Computed values

BeSnBi2 (space group I4/mmm) was studied in r2SCAN+rVV10, where its total magnetic moment per atom equals 0.00 Bohr magnetons per atom. the (110) NiTe₃O₈ surface (space group Ia3̄, no. 206) (NSP calculation) was studied in r2SCAN+rVV10 (remark: may be polar), where its E_surf equals 0.98 J/m2. TiFeAl (space group Pnma, no. 62) was studied in r2SCAN, where its bulk modulus B0 equals 123 GPa. Sc3Se5 (space group P-1) was studied in r2SCAN+rVV10, where its ρ equals 4.58 g/cm^3, its energy relative to the most stable decomposition products equals 43 meV atom⁻¹ and its cohesive energy (E_coh) equals 5.08 eV per atom. CuMoO₃ (space group C2/c, no. 15) was studied in r2SCAN+U, where its ρ equals 6.40 g/cm^3, its energy relative to the most stable decomposition products equals 94 meV atom⁻¹ and its total density of states (TDOS) at EF equals 0.14 per eV per atom. Pb₃ZrO₅ (space group Pca2₁, no. 29) was studied in r2SCAN+rVV10, where its total magnetic moment per atom equals 0.00 Bohr magnetons per atom. Within r2SCAN, KCu₂Ni₂S₃ (space group P4mm, no. 99) is found to have a bulk modulus B0 of 55 GPa. Cr₂RuS₅ (space group P1̄, no. 2) was studied in r2SCAN+rVV10, where its maximum magnetic moment on an individual atom equals 2.64 μ_B, its magnetisation μ0M equals 0.05 T and its energy change from FM to the most stable non-FM ordering equals -105 meV per magnetic atom. ZrCo₂Ag (space group P4/mmm, no. 123) was studied in r2SCAN, where its volume equals 14.4 Å^3/atom. Within r2SCAN+U, NiPd₂O₅ (space group P1̄, no. 2) is found to have a ρ of 6.71 g/cm^3 and an energy relative to the most stable decomposition products of 24 meV atom⁻¹. Within r2SCAN, the (11-23) surface of Pd15P2 (space group R-3) is found to have an E_surf of 1.53 J/m2. Within r2SCAN, Mg₃Sc₂N₄ (space group Cm, no. 8) (NSP calculation) is found to have a ρ of 2.99 g/cm^3 and a cohesive energy (E_coh) of 4.83 eV per atom.